DFT results

1. Ir diffusion in bulk hcp Ru: PBEsol (remark: the same calculation in r2SCAN missed its lab check) Ir_Ru–V_Ru pair migration barrier 2.69 eV